First-principles data

- a shorted capacitor of polar (Pca21) Hf0.5Zr0.5O2 (111) between Ru(0001) electrodes, 6 cation planes thick, ordered alloy, hcp Ru strained to fit the film, abrupt single-domain model, polarization counted from cubic fluorite, with 1/2 H added for each outermost cation at its top interface: r2SCAN+rVV10 (remark: not checked against measurements; such voltages were far off in lab checks, mostly with the wrong sign) internal bias voltage at zero displacement field (top minus bottom electron barrier height) -0.02 V
- short-circuited W(110)/Hf0.5Zr0.5O2(001)/W(110) capacitor with a polar Pca2_1 film, 8 cation planes thick, ordered alloy, bcc W strained to fit the film, abrupt single-domain model, polarization counted from cubic fluorite, with 1/2 O removed and 1/2 N added for each outermost cation at its top interface: TASK on r2SCAN+rVV10 geometries (remark: not checked against measurements; such voltages were far off in lab checks, mostly with the wrong sign) internal bias voltage at zero displacement field (top minus bottom electron barrier height) -0.29 V
- Al(111)/wz-Al0.67Sc0.33N(0001)/Al(111) heterostructure under short-circuit conditions, 8 cation planes thick, ordered alloy with zigzag chains of the rarer cation, fcc Al strained to fit the film, abrupt single-domain model, with 1/3 O added for each outermost cation at its top interface: r2SCAN+rVV10 (remark: not checked against measurements; an electrode reconstructed; such voltages were far off in lab checks, mostly with the wrong sign) internal bias voltage at zero displacement field (top minus bottom electron barrier height) 0.40 V
- short-circuited Mo(110)/Hf0.5Zr0.5O2(001)/Mo(110) capacitor with a polar Pca2_1 film, 8 cation planes thick, ordered alloy, bcc Mo strained to fit the film, abrupt single-domain model, polarization counted from cubic fluorite, with 1 O added for each outermost cation at its top interface: RPBE on r2SCAN+rVV10 geometries (remark: not checked against measurements; such voltages were far off in lab checks, mostly with the wrong sign) internal bias voltage at zero displacement field (top minus bottom electron barrier height) 0.25 V